Computed values

Task: estimate the MS-PBEl result for Zr₄CO in Pnc2, #30.
Answer: electronic DOS in a window of about ±0.4 eV centered on the Fermi energy 0.719 states/eV per atom

Q: What does DFT (r2SCAN) give for a neutral Sc-on-Fe antisite in ScFe4Al8 in I4/mmm (26-atom cell)?
A: The electronic DOS in a window of about ±0.4 eV centered on the Fermi energy is 0.466 states/eV per atom, the spin polarisation of the electronic states near the Fermi level is -27.34 %, the M_tot per cell is 11.07 μ_B and the largest local spin magnetic moment μ_spin is 2.087 μ_B.

Q: What does HSE12s+SOC give for a neutral Y vacancy in Sr₂YS₃ in P3̄m1, #164 (simulation box of 24 atoms)?
A: The electronic DOS in a window of about ±0.4 eV centered on the Fermi energy is 0.165 states/eV per atom.

Task: estimate the hybrid DFT (HSE06) result for Ni-site Ag in BaNi₂Ge in R3̄m, #166 (on 1 of 16 sublattice sites).
Answer: electronic DOS in a window of about ±0.4 eV centered on the Fermi energy 0.497 states/eV per atom